Calculated properties

| Formula | Symmetry | Case | Functional | Result | expt. |
|---|---|---|---|---|---|
| rhombohedral Ni₄Ru | No. 166 | - | r²SCAN | density of states within about 0.2 eV of the Fermi energy 1.367 states/eV per atom; spin polarization around the Fermi energy -46.61 %; highest spin magnetic moment among all atomic sites 0.802 Bohr magnetons | - |
| CoPd3 | Pm-3m | - | r²SCAN+rVV10 | density of states within about 0.2 eV of the Fermi energy 1.483 states/eV per atom; spin polarization around the Fermi energy -79.64 %; highest spin magnetic moment among all atomic sites 2.246 Bohr magnetons | CoPd3 (phase not stated): ordered moment = 2 μB (for Co, neutron diffraction) |
| orthorhombic CoMo₂P | No. 38 | fixed Ta₂CoP cell | SCAN+rVV10 | density of states within about 0.2 eV of the Fermi energy 0.333 states/eV per atom; average band velocity magnitude at E_F 2.473 10⁵ m/s | - |
| tetragonal AlCuLaSi₂ | No. 119 | - | HSE | density of states within about 0.2 eV of the Fermi energy 0.353 states/eV per atom | - |
| tetragonal Zn₂NbTi | No. 123 | +2% [100] uniaxial strain, lateral dimensions fixed | GGA-PBEsol | density of states within about 0.2 eV of the Fermi energy 0.685 states/eV per atom; average band velocity magnitude at E_F 3.765 10⁵ m/s; E(ε) − E(0) 3.802 meV atom⁻¹; uniaxial stress (+ tensile, − compressive) 3.942 GPa | - |
| WAs2 | C2/m | +1.2% biaxial strain in the (010) plane | LDA | density of states within about 0.2 eV of the Fermi energy 0.417 states/eV per atom | - |
| anti-CdI2-type Ti₂O | - | strained +1.5% in shear between [112̄0] and [11̄00] | r²SCAN | density of states within about 0.2 eV of the Fermi energy 0.325 states/eV per atom; average band velocity magnitude at E_F 4.214 10⁵ m/s; E(ε) − E(0) 1.132 meV atom⁻¹; shearing stress (τ) 1.989 GPa | - |
| BaPtCuGe2 | I-4m2 | - | optPBE-vdW | density of states within about 0.2 eV of the Fermi energy 0.579 states/eV per atom | - |
| tetragonal ZrY₂As₃ | No. 139 | - | TPSS | density of states within about 0.2 eV of the Fermi energy 0.290 states/eV per atom | - |
| tetragonal ZnLuLaCa | No. 139 | - | r²SCAN | density of states within about 0.2 eV of the Fermi energy 0.966 states/eV per atom; G_H 22.22 GPa; Hill-averaged Young's modulus 54.28 GPa; elastic constant C11 66.79 GPa; elastic constant C12 22.42 GPa; elastic constant C13 18.20 GPa | - |
| infinite-layer CuSrO₂ | - | (001) in-plane biaxial strain of +0.8% | r²SCAN | density of states within about 0.2 eV of the Fermi energy 0.178 states/eV per atom; average band velocity magnitude at E_F 6.818 10⁵ m/s; E(ε) − E(0) 1.905 meV atom⁻¹; average in-plane normal stress (+ tensile, − compressive) 2.849 GPa | - |
| trigonal Hf₃Sc₂N₄ | No. 164 | - | HSE | density of states within about 0.2 eV of the Fermi energy 0.218 states/eV per atom | - |
| Zr6WPt | I4/mmm | -2.4% uniaxial strain along [110], other dimensions held | r²SCAN | density of states within about 0.2 eV of the Fermi energy 0.989 states/eV per atom; E(ε) − E(0) 7.766 meV atom⁻¹; uniaxial stress (+ tensile, − compressive) -5.248 GPa | - |
| trigonal Al₃Pt | No. 164 | - | vdW-DF-cx | density of states within about 0.2 eV of the Fermi energy 0.345 states/eV per atom; average band velocity magnitude at E_F 6.923 10⁵ m/s | - |
| WSeTe | C2/m | -2% biaxial strain in the (100) plane | HSE06+D3(BJ) | density of states within about 0.2 eV of the Fermi energy 0.185 states/eV per atom; E(ε) − E(0) 11.91 meV atom⁻¹; average in-plane normal stress (+ tensile, − compressive) -4.588 GPa | - |
| cubic AuNbTaHf | No. 216 | - | HSE | density of states within about 0.2 eV of the Fermi energy 0.748 states/eV per atom; average band velocity magnitude at E_F 3.968 10⁵ m/s; G_H 62.76 GPa; Hill-averaged Young's modulus 168.2 GPa; elastic constant C11 237.8 GPa; elastic constant C12 144.4 GPa | - |